First-principles data

PBE0 predicts that ordered Ba$_{0.25}$Sr$_{1.75}$GaNbO$_{6}$ (No. 156) has an ε$_{∞}$ of 4.07, a frequency of the softest optical mode at the Brillouin-zone center of -103 cm-1 and a top of the phonon spectrum at Γ with the LO–TO correction applied of 876 cm-1.